Computed values

Compound, Symmetry, Functional, Result
Au3TaSSe3, R3m, MACE-MPA-0+D3(BJ) (machine-learned potential), volume 25.6 Å³/atom
PdPt3S4, No. 12, GGA-PBEsol, mean distance from the S site to its 6 nearest neighbours 2.554 Å